Simulation summary

PET-MAD-S 1.6+D3(BJ) (machine-learned potential) gives ordered InSe0.5S0.5 (space group P-6m2, #187) a bulk modulus K of 31 GPa.
PET-OMat-S+D3(BJ) (machine-learned potential) predicts that half-Heusler VRuSb (space group F-43m, #216) has a bulk modulus K of 161 GPa.
SevenNet-0 (machine-learned potential) predicts that Ba2MnCoO6 (space group P4/mmm, #123) has a bulk modulus K of 115 GPa.
PET-OMat-S (machine-learned potential) gives Zr2NbHfSi4 (space group Pm, #6) a bulk modulus K of 152 GPa.
DFT (PBE) gives LuIn2GaO6 (space group R3, #146) a bulk modulus K of 159 GPa.
MACE-MPA-0 (machine-learned potential) gives AgCu2Au (space group P3m1, #156) a bulk modulus K of 114 GPa.
MACE-MPA-0 (machine-learned potential) predicts that TiTaAl4 (space group Imma, #74) has a bulk modulus K of 141 GPa.
DFT (PBE) predicts that ordered Mg0.25Cd0.75Se0.5Te0.5 (space group P3m1, #156) has a bulk modulus K of 39 GPa.
When KI (Fm-3m) is measured, the bulk modulus is 12.2 GPa (adiabatic). DFT (PBEsol) predicts that KI (space group Fm-3m) has a bulk modulus K of 12 GPa.
MACE-MPA-0 (machine-learned potential) gives FeMn2CSn (space group P4/mmm, #123) a bulk modulus K of 137 GPa.
MACE-MPA-0+D3(BJ) (machine-learned potential) predicts that ordered InSe0.25S0.75 (space group P-3m1, #164) (17% unlike-species pairs, P-3m1 ordering) has a bulk modulus K of 37 GPa.
DFT (PBE) predicts that CuAu-ordered In0.5Ga0.5P (space group P-4m2, #115) has a bulk modulus K of 67 GPa.